Calculated properties

Task: estimate the HSE06 (partly with r²SCAN force constants) + T-matrix and Boltzmann transport result for interstitial F in 4H-SiC [P63mc] (4H polytype, charge +1, no free-carrier scattering, 1e20 defects/cm³) (remark: the same calculation in r2SCAN missed its lab check on dopants that give free carriers; the defect's scattering is probably a little low; rough, as an atom is too loosely held to be harmonic).
Answer: phonon thermal conductivity normal to the c-axis at room temperature 287 W/(m K) and lattice contribution to the thermal conductivity in the c direction at room temperature 226 W/(m K)

Q: What does CCSD(T)//ωB97X-D3(BJ) give for the gas-phase DEA reaction TiCl3(OAc) + e⁻ → TiCl2(OAc)⁻ + Cl (remark: not checked against measurements; a large triples correction)?
A: The reaction threshold energy from thermochemistry at 0 K is 2.11 eV.

Q: What does PBEsol give for diffusion of the interstitial H along the Σ9 (221)[1-10] symmetric tilt grain boundary in CsCl-type RuAl (remark: not checked against measurements)?
A: The [1-10] migration barrier is 0.40 eV, the [11-4] migration barrier is 0.68 eV, the lowest-direction migration energy relative to bulk is 0.22 eV and the migration barrier in the easiest direction minus the bulk's, plus the segregation energy is -0.22 eV.

Q: What does HSE06 on r²SCAN+rVV10 geometries give for 2H-MoS2 (P63/mmc) substitutionally doped with hafnium to 7.7×10²⁰ cm⁻³ (4.17% of the molybdenum sites) (bulk layered crystal, periodic array of neutral dopants, at the undoped r2SCAN+rVV10 lattice, no spin-orbit coupling) (remark: not checked against measurements)?
A: The calculated band gap E_g of the undoped host is 1.489 eV and the energy separation of filled and empty bands in the doped crystal at the calculated k-points is 0.320 eV.

Q: What does binary-encounter-Bethe (BEB) theory on G0W0 levels//ωB97X-D3(BJ) give for gaseous i-C4H10 (name: isobutane) (remark: not checked against measurements)?
A: The peak position of the electron-impact ionization cross section is 73 eV.

Q: What does r2SCAN give for Ti_Hf-Ca_Hf in baddeleyite-type HfO2 (in its lowest form at each charge) (remark: the pair may not be bound; not checked against measurements)?
A: The relaxation volume of the defect with charge -3, electron chemical potential at the VBM is 10.6 Å^3 and the defect relaxation volume in charge state -3 at E_F = E_CBM is 8.0 Å^3.

Task: estimate the r2SCAN result for a Zn atom (bonded to 5 O; 3.71 Å from the defect) at interstitial H (charge -1; as H on metal; nearest metals Zn at 1.6 Å, In at 1.8 Å, Zn at 2.3 Å, Zn at 3.3 Å and In at 3.4 Å) in amorphous In-Zn oxide (In:Zn = 1:2) (remark: such values missed their lab check; a learned potential made the glass; usually not the lowest form at this charge; the sign means little, as η is near 1).
Answer: zinc-67 quadrupolar coupling C_Q -24.9 MHz and quadrupole asymmetry parameter η 0.96

Q: What does HSE06 ΔSCF on r²SCAN+rVV10 geometries give for a surface Si atom (bonded to O and 2 C, and to O of the adsorbate; 1.5 Å below the adsorbate-free surface's top heavy atom) beside reacted acetone (turned into C4H9O (with CH3 from the slab, on Si)) on TMS-silylated amorphous SiO2 with 2.1 O-SiMe3 and 2.1 OH per nm² (coverage 0.69 per nm²) (remark: its lab check passed, but had no case like this; one small patch, and a learned potential made the glass; the surface is metastable, as it has a lower form; other products may be lower)?
A: The Si 2p3/2 core ionization energy (relative to the vacuum level of the surface with no adsorbate, calibrated using one experimental peak) is 106.20 eV and the Si 2p3/2 relative binding energy (substrate line set to zero) is -2.22 eV.

Q: What does HSE06 ΔSCF on r²SCAN+rVV10 geometries give for an F atom (in F3S; bonded to S; F-S 1.75 Å; one of 2 alike) of reacted SF4 (split into F3S (on Ge) and F (on Si)) on Si0.5Ge0.5(100)-(2×1), with one H on each dimer atom (coverage 0.82 per nm²) (remark: its lab check passed, but had no case like this; one random arrangement of the alloy; other products may be lower)?
A: The F 1s core ionization energy (relative to the vacuum level of the surface with no adsorbate, calibrated using one experimental peak) is 688.64 eV.

Q: What does rev-vdW-DF2 on r²SCAN+rVV10 geometries give for one Sn atom on free-standing monolayer 1T-TiS2 with one S vacancy in the upper face (remark: not checked against measurements)?
A: The through-plane migration barrier across the sheet from the deepest site is 3.17 eV.

Task: estimate the r2SCAN result for amorphous Mo2C with one Mo atom replaced by Re (mean over sites) (remark: not checked against measurements; a learned potential made the glass).
Answer: substitution energy relative to bulk Re and bulk Mo 0.22 eV

Task: estimate the r2SCAN result for a Zn atom (bonded to 4 O; 3.26 Å from the defect) at interstitial H (charge -1; as a hydroxyl; nearest metals Ga at 2.4 Å, Zn at 2.4 Å, Zn at 2.8 Å, Zn at 3.0 Å and Zn at 3.1 Å) in amorphous Ga-Zn-O with Ga:Zn = 1:5 (remark: not checked against measurements; a learned potential made the glass; metals trap two of the electrons, and in HSE06 such forms are almost never as stable as charge +1; includes a lasting rearrangement of the glass; without the cell's charged background, about 0.2 eV higher per unit of positive charge; with the core hole its sign may differ).
Answer: initial-state Zn 1s core-level shift (CLS) from the mean Zn binding energy in the defect-free film 0.01 eV and Zn 1s binding energy shift in the initial-state approximation, relative to the same atom without the defect 0.03 eV

Task: estimate the RPBE on rescaled r²SCAN geometries result for an unsupported (100) film with a thickness of 0.8 nm, made of CuAl2 [I4/mcm] (8 atomic layers, both faces Al-terminated and cut 1.09 Å above the next Al layer, with 3.5 O atoms/nm² adsorbed in an ordered layer on the top face) (remark: this method missed its lab check on elements' work functions; partly reconstructed from the ideal cut).
Answer: work function Φ averaged over both faces 4.16 eV

Task: estimate the r2SCAN result for a Ga atom (bonded to 4 O; 2.37 Å from the defect) at interstitial H (charge -1; as a hydroxyl; nearest metals Ga at 2.4 Å, Zn at 2.4 Å, Zn at 2.5 Å, Zn at 2.6 Å and Zn at 2.7 Å) in amorphous Ga-Zn oxide (Ga:Zn = 1:2) (remark: such values missed their lab check; a learned potential made the glass; metals trap two of the electrons, and in HSE06 such forms are almost never as stable as charge +1).
Answer: C_Q (e²qQ/h) of ⁷¹Ga 18.3 MHz and quadrupole asymmetry parameter η 0.57

Q: What does RPBE-D3//r²SCAN+rVV10 give for CO adsorbed on AlN(0001) with OH on 3/4 of the top Al atoms and H2O on the remaining 1/4 (coverage 1.00 per nm², intact) (remark: not checked against measurements; the slab has an unscreened polarization field; the surface is metastable, as it has a lower form)?
A: The E_ads (negative for stable adsorption) is -0.14 eV.

Task: estimate the rev-vdW-DF2 result for gaseous CaC15H39N3OSi2, the monomer of Ca2(C9H21N2O)2(hmds)2 (C9H21N2O has SMILES CCC([O-])(CN(C)C)CN(C)C) (from the crystal with space group Pbca, 4 formula units per primitive cell, hypothetical packing copied from the Sr analogue).
Answer: permanent electric dipole moment (μ) 6.40 D